Task: estimate the DFT (PBEsol) result for Ca5Ge3 in I4/mcm, tetragonal.
Answer: ΔEf -0.67 eV per atom

Q: What does r2SCAN meta-GGA give for CsY2BiO6 in R-3?
A: The ΔEf is -2.47 eV per atom.

Task: estimate the r2SCAN+rVV10 result for chalcopyrite BeSiAs2 in I-42d, tetragonal.
Answer: ΔEf -0.30 eV per atom

Q: What does r2SCAN meta-GGA give for Zr3Mn2Co6GeSb4 in R3m, rhombohedral?
A: The ΔEf is -0.47 eV per atom.

Task: estimate the r2SCAN+rVV10 result for Ba2AuP in Cmcm.
Answer: ΔEf -1.05 eV per atom

Q: What does r2SCAN+rVV10 give for Dy9S8F11 in Imm2, orthorhombic?
A: The ΔEf is -3.57 eV per atom.

Task: estimate the optB86b-vdW result for WB2 in R-3m, rhombohedral.
Answer: ΔEf -0.35 eV per atom

Task: estimate the HSEsol result for BeHgSi2As4 in I-4, tetragonal.
Answer: ΔEf -0.16 eV per atom